ZrSnW2N6 (space group P21/c) was studied in r²SCAN+rVV10, where its theoretical least direct gap equals 1.06 eV.
Within r²SCAN+U, Mo2O5 (space group Pc, No. 7) is found to have a theoretical least direct gap of 1.36 eV.